Simulation summary

r2SCANh gives TiWO5 [P-1] an electronic permittivity of 5.61, a lowest optical vibration at Γ of 88 cm⁻¹ and a highest vibration at Γ, with the longitudinal shift of 1018 cm⁻¹.